DFT results

TaNb2VN4 [P-6m2], Ti substituting for V, 1 in 4 by MS-PBEl => density of states within about 0.4 eV of the Fermi level 0.271 states/eV per atom